Ca2CuZn4Ge3 (space group C222), As substituting for Ge (4-fold site), 1 in 9 | LDA (remark: doubtful: it includes the strain energy of another functional's geometry) | substitution energy -0.1 eV
GdP₅ (space group P2₁/m) | r2SCAN | maximum atom-resolved spin moment 7.066 Bohr magnetons
Ga8TeSe5S2 (space group P3m1), neutral Se vacancy (site 5 of 5), 48-atom cell | r2SCAN+D3(BJ) | average nearest-neighbor outward relaxation at the defect site -0.302 Å | maximum host-atom displacement 0.305 Å
Nb₅S₂ (space group P1̄) | PBEsol | DOS within ~0.4 eV of EF 0.707 states/eV per atom
YSc2Te4 (space group C2/m), (001) surface, 19.2 Å film | LDA | work function 4.9 eV
SrRhNiSb₂ (space group P4/nmm) | MACE-MPA-0 (machine-learned potential) | volume 22 Å³/atom
ordered TaSe₀.₂₅S₁.₇₅ (space group R3m) | rVV10 | volume 21 Å³/atom
Co₃C₂Se₂O₁₀ (space group C2/m), neutral Co antisite on the Se site (CoSe), 34 atoms/cell | r2SCAN | average nearest-neighbor outward relaxation at the defect site 0.183 Å | maximum host-atom displacement 0.254 Å
SrGeN2 (space group P21/c), neutral Sr vacancy, 32-atom cell | PBEsol | total magnetization of the cell 2 Bohr magnetons | maximum atom-resolved spin moment 0.411 Bohr magnetons
CsHg₂GaTe₄ (space group I222) | PBEsol | me* 0.21 m₀
Ba₂TiSe₄ (100) surface (space group I4/mmm), 4.9 Å thick | PBEsol | EA 3.6 eV
CaCrMnP2 (space group I-4m2), Na substituting for Ca, 1 in 5 | PBEsol | substitution energy 1.7 eV
TiMnCoGe (110) surface (space group F4̄3m), 8.1 Å thick | PBEsol | maximum atom-resolved spin moment 2.606 Bohr magnetons
ordered TiIn₀.₅Ga₀.₅ (110) surface (space group P4/mmm), 6.1 Å thick | PBEsol | DOS within ~0.2 eV of EF 1.305 states/eV per atom
Rb₂CaBr₄ (100) surface (space group C2/m), 12.2 Å thick | HSE06 | surface formation energy 0.1 J/m2
MgCdZn2O4 (space group P-42m) | HSE06 | theoretical widest band gap in the vicinity of the Fermi level 2.418 eV | theoretical gap between the highest occupied and lowest unoccupied levels 2.418 eV
Zn8SSe7 (space group P1), Fe substituting for Zn (site 3 of 6), 1 in 24 | r2SCAN+rVV10 | total magnetization of the cell 4 Bohr magnetons | maximum atom-resolved spin moment 3.430 Bohr magnetons
MgNbFeNi (space group F-43m) | BEEF-vdW | theoretical band-gap energy 0.0 eV
YbCeSe₃ (110) surface (space group Cmcm), 7.6 Å thick | r2SCAN (remark: doubtful: it includes the strain energy of another functional's geometry) | surface formation energy 0.8 J/m2
BaCuTeO₆ (space group P312) | PBEsol | elastic stiffness c33 113.2 GPa | elastic stiffness c44 34.10 GPa | Poisson's ratio (Hill) 0.336 | longitudinal sound speed in the polycrystalline material 5.025 km/s | transverse wave speed cT in a polycrystalline solid 2.499 km/s | Debye temperature (elastic) 341.7 K
ordered Y₂Se₂.₅Te₀.₅ (space group C2/m), neutral missing Se atom (VSe) (site 2 of 3), 30-atom supercell, elemental reference states | r2SCAN+rVV10 | E_f 3.6 eV
Hf5AlSn2 (space group C2/c), Sc substituting for Hf (15-fold site), 1 in 20 | r2SCAN | a 12.34 Å | lattice parameter b 11.04 Å | c lattice constant 5.530 Å | mean distance between the dopant and its 15 nearest neighbours 3.284 Å | relative change in volume per atom 0.327 %
α-Sn (space group Fd-3m), (311) surface, 9.9 Å film, hydrogen-capped | r2SCAN+rVV10 (remark: doubtful: it includes the strain energy of another functional's geometry) | surface energy γ relative to the bulk crystal and gas-phase H₂ 0.690 J/m2
AgNi₂Pd₂Sn (space group Imm2) | r2SCAN | volume 15 Å³/atom